Computed values

Within vdW-DF-C09, orthorhombic Re₄CoNiSn₆ (space group Immm, no. 71) is found to have a DOS near EF (about ±0.4 eV) of 0.705 states/eV per atom.
tetragonal CdGe₄Te₅ (space group I4/mmm, no. 139) (lattice parameters set to CdSn₄Te₅ values) was studied in DFT (PBEsol) (remark: without LO-TO splitting), where its highest phonon wavenumber at q = 0 (without LO–TO splitting) equals 135 cm^-1.
Within r2SCAN meta-GGA, HfZrV10 (space group C2/m) (-0.8% biaxial strain in the (001) plane) is found to have a longest Zr–neighbour distance in the first coordination sphere of 3.126 angstrom and a perpendicular strain ε⊥ along the (001) normal of 1.168 %.
Within WC, CoPd3 (space group I4/mmm) is found to have a magnetization M of 0.73 μB/atom. In experiments on CoPd3 (phase not stated), the saturation moment per atom is 0.84 μB.
Within HISS, Hf2TaCN (space group R3m) is found to have a theoretical band gap of 0.00 eV.
Within r2SCAN meta-GGA, monoclinic vanadium tetraphosphide (VP₄) (space group C2/m, no. 12) is found to have a cell length a of 9.994 angstrom, a b lattice parameter of 3.205 angstrom, a cell parameter along the c axis of 5.141 angstrom, a ρ_calc of 3.725 g/cm3, an average nearest-neighbor distance of 2.247 angstrom and an interaxial angle β in the conventional cell of 108.8 °.
Mg3Y3RhSi2 (space group P-62m) was studied in SCAN, where its DOS near EF (about ±0.2 eV) equals 0.470 states/eV per atom.
Within DFT (PBEsol), orthorhombic Sc₂ZrS₄ (space group Cmmm, no. 65) is found to have a formation energy per atom of -1.94 eV/atom.
Within DFT (PBEsol), cubic Ti₃Rh (space group Pm3̄n, no. 223) is found to have an average volume per atom of 15.2 Å³ per atom.
hexagonal TiW₃CN₃ (space group P6̄m2, no. 187) was studied in DFT (PBEsol), where its average volume per atom equals 9.9 Å³ per atom.
tetragonal LaYInGa (space group P4mm, no. 99) was studied in vdW-DF3-opt2, where its DOS near EF (about ±0.2 eV) equals 0.620 states/eV per atom and its average vF equals 3.618 10⁵ m/s.
cubic Li₃Ga (space group Fm3̄m, no. 225) (-2.4% (110) biaxial strain) was studied in DFT (PBEsol), where its DOS near EF (about ±0.2 eV) equals 0.382 states/eV per atom, its average vF equals 8.243 10⁵ m/s, its ΔE vs. the undeformed cell equals 4.042 meV per atom and its average in-plane stress (σxx + σyy)/2 (tensile > 0) equals -1.863 GPa.
Within PET-OMat-S (machine-learned potential), orthorhombic Ag₂GeTe₃ (space group Imm2, no. 44) (remark: without LO-TO splitting) is found to have a highest phonon wavenumber at q = 0 (without LO–TO splitting) of 209 cm^-1.
Within HSE06 hybrid DFT, orthorhombic LaSbS₂F₂ (space group Pmn2₁, no. 31) (+2.25% (001) biaxial strain) is found to have a theoretical band gap of 2.44 eV.
Within PET-MAD-S 1.6 (machine-learned potential), monoclinic In₄TeS₃ (space group Pm, no. 6) is found to have a formation energy per atom of -0.61 eV/atom.
rhombohedral Hf₂PdN (space group R3̄m, no. 166) was studied in r²SCAN+rVV10, where its DOS near EF (about ±0.2 eV) equals 0.527 states/eV per atom and its average vF equals 4.305 10⁵ m/s.
Within DFT (PBEsol), orthorhombic In₂Al₂GaN₄As (space group Imm2, no. 44) is found to have a vt (polycrystal) of 3.324 km/s and a Debye temperature from elastic wave velocities of 456.1 K.
Within DFT (PBEsol), rhombohedral RbCd₄P₂As (space group R3̄m, no. 166) (remark: without LO-TO splitting) is found to have a highest phonon wavenumber at q = 0 (without LO–TO splitting) of 270 cm^-1.
Mg2CdZnS4 (space group Cm) was studied in r2SCAN meta-GGA, where its average high-frequency dielectric constant equals 4.520 and its long-wavelength refractive index n∞ averaged over polarisation directions equals 2.126.
hexagonal Ba₂Al₃Ge (space group P6̄m2, no. 187) was studied in SevenNet-0 (machine-learned potential), where its arithmetic mean of the Voigt and Reuss shear moduli equals 11.54 GPa, its Young's modulus E in the Hill approximation equals 30.93 GPa, its C11 equals 53.08 GPa, its C12 equals 30.99 GPa, its C13 equals 21.21 GPa and its C33 equals 42.34 GPa.
Within r2SCAN meta-GGA, rhombohedral Cd₅S₂Se₃ (space group R3m, no. 160) (+1% (0001) biaxial strain) is found to have a ΔE vs. the undeformed cell of 1.542 meV per atom and an average in-plane stress (σxx + σyy)/2 (tensile > 0) of 0.892 GPa.
Within DFT-LDA, manganese aluminium boride MAB phase (uniaxial strain ∥ [100]: +1%) is found to have a magnetization M of 0.11 μB/atom.
orthorhombic NbVMo₄ (space group Cmmm, no. 65) was studied in HSE06 hybrid DFT, where its DOS near EF (about ±0.2 eV) equals 0.363 states/eV per atom.
ZrTi3Zn4 (space group P4mm) was studied in HISS, where its DOS near EF (about ±0.2 eV) equals 0.646 states/eV per atom.
Within vdW-DF3-opt1, hexagonal Ba₃Ca (space group P6̄m2, no. 187) is found to have a formation energy per atom of 0.04 eV/atom.
tetragonal PtPdZn (space group I4mm, no. 107) was studied in DFT (PBEsol), where its DOS near EF (about ±0.2 eV) equals 0.378 states/eV per atom, its average vF equals 8.037 10⁵ m/s, its arithmetic mean of the Voigt and Reuss shear moduli equals 65.97 GPa, its Young's modulus E in the Hill approximation equals 178.7 GPa, its C11 equals 306.2 GPa and its C12 equals 123.4 GPa.
Within Vashishta (force field), coesite (silicon(IV) oxide) (+0.5% (010) biaxial strain) is found to have a ΔE vs. the undeformed cell of 0.174 meV per atom and an average in-plane stress (σxx + σyy)/2 (tensile > 0) of 0.494 GPa.
Within DFT (PBEsol), rhombohedral KMg₂Cd₂Sb₃ (space group R3̄m, no. 166) is found to have an average volume per atom of 29.9 Å³ per atom.
ilmenite-type magnesium metasilicate was studied in DFT-LDA, where its theoretical band gap equals 6.19 eV. When MgSiO3 (enstatite, Pbca) is measured, the band gap is 8.8 eV (300 K, normal-incidence specular reflectance).
Within r2SCAN meta-GGA, tetragonal Cr₃MnGa₂ (space group P4mm, no. 99) is found to have an average volume per atom of 12.0 Å³ per atom.
BaMgB2O5 (space group C2) was studied in r2SCAN meta-GGA, where its min. optical phonon freq. at Γ (imag. as negative) equals 112.6 cm^-1.
trigonal AgTlGeH₆ (space group P312, no. 149) was studied in DFT (PBEsol), where its average volume per atom equals 12.0 Å³ per atom.